[LAK ΔSCF on r²SCAN geometries] sandwich of non-crystalline ZrO2 between TiN(001) slabs (oxygen content raised by 5.2 atoms per nm²), Zr atom (bonded to 5 O at 2.05 to 2.18 Å and 1 N at 2.72 Å; 2.4 Å from the defect's centre; 2.7 Å into the amorphous ZrO2 from the electrode's outer plane) at an O vacancy (1.9 Å into the amorphous ZrO2 from the electrode's outer plane) in a stack (remark: atoms' shifts narrowly missed their lab check; one small model of the interface; a lower structure may be missing; a final state screened by an electron from the metal, up to 1 eV under the poorly screened one; the shift's zero is unsure by a few tenths of an eV): ΔE_B(Zr 3d) relative to the mean E_B 3 to 5.5 Å from the metal in amorphous ZrO2 without the defect = -0.40 eV
[PBEsol ΔSCF on r²SCAN geometries] alpha-quartz SiO2 [P3221, #154], Mg-Zr pair (MgSi–ZrSi), charge -2, atom: Zr with 4 O at 1.84 to 2.00 Å, part of the defect (remark: such values missed their lab check, which had only other elements): Zr 3d XPS chemical shift vs. Zr on the Si site (q = 0) = -2.48 eV
[r²SCAN ΔSCF] monoclinic ZrO2, C-Ga pair (CO–GaZr), charge +1, on the O site with 3 Zr at 2.05 to 2.16 Å, atom: Zr with 6 O at 2.05 to 2.28 Å and 1 C at 2.40 Å, 2.1 Å from the defect (remark: such values missed their lab check, which had only other elements): Zr 3d core-level shift relative to the perfect crystal = -0.44 eV, initial-state term of ΔE_B(Zr 3d) (defective minus perfect crystal) = -0.08 eV, ΔE_B(Zr 3d) due to final-state effects (vs. the pristine host) = -0.36 eV
[r²SCAN ΔSCF] m-HfO2, Zr-Li pair (Zr_{Hf}–Li_{i}), charge +1, atom: Zr with 7 O at 2.06 to 2.25 Å, part of the defect (remark: such values missed their lab check, which had only other elements): Zr 3d XPS chemical shift vs. Zr on the Hf site (q = 0) = 0.27 eV, initial-state term of ΔE_B(Zr 3d) (reference: Zr on the Hf site, defect charge 0) = 0.27 eV, core-hole screening contribution to the Zr 3d binding-energy shift with respect to substitutional Zr_Hf with charge 0 = 0.00 eV
[r²SCAN ΔSCF] orthorhombic-phase Hf0.5Zr0.5O2 with TiN(111) top and bottom electrodes, Zr atom (bonded to 4 O at 2.08 to 2.35 Å and 1 Ti at 3.72 Å; 1.9 Å from the defect's centre; 2.8 Å into the orthorhombic Hf0.5Zr0.5O2 from the electrode's outer plane that the polarization points towards) at an O vacancy (4.4 Å into the orthorhombic Hf0.5Zr0.5O2 from the electrode's outer plane that the polarization points towards) in a stack (remark: atoms' shifts narrowly missed their lab check; one small model of the interface; the stack's own moments are left out; without the defect, a final state screened by an electron from the metal, up to 1 eV under the poorly screened one; a final state screened by an electron from the metal, up to 1 eV under the poorly screened one): ΔBE (Zr 3d, same atom, with defect minus without) = -0.41 eV
[PBEsol ΔSCF on HSE06 geometries] amorphous ZrO2 on amorphous Al2O3, Zr atom (bonded to 7 O at 2.03 to 2.60 Å; 2.4 Å from the defect's centre; 3.9 Å into the amorphous ZrO2 from the interface) at an O vacancy (charge 0; 4.1 Å into the amorphous ZrO2 from the interface) in a stack (remark: atoms' shifts narrowly missed their lab check; one small model of the interface; includes a wider rearrangement of the stack): core-level shift (CLS) of Zr 3d from its mean binding energy inside the pristine (defect-free) amorphous ZrO2 = -1.20 eV, initial-state part of ΔE_B(Zr 3d) w.r.t. the mean E_B of interior sites in amorphous ZrO2 with the defect absent = -0.54 eV, screening contribution to the Zr 3d binding-energy shift with respect to the average inside the a-ZrO2 without the defect = -0.66 eV